Computed values

CaZnIn2 [I4/mcm] by r²SCAN+rVV10 => solar absorptivity of a planar surface 21 %, Q_LSP (−ε′/ε″) at 532 nm 1.47, reflectance R at λ = 532 nm 78 %, visible light transmittance of a film 10 nm thick 23 %, 532 nm reflectivity contrast between light polarizations 5 points, median-to-maximum ratio of the plasma frequencies along the three principal axes 1